First-principles data

Calculations on NiTiSi₂ in P4/mmm with GGA-PBEsol yield a density of states within about 0.2 eV of the Fermi energy of 0.493 states/eV per atom and a Fermi velocity averaged over the Fermi surface of 4.176 10⁵ m/s.

With r²SCAN, we obtain for SnCu₂Ag in R3m (8 GPa) a volume change of -6.030 %.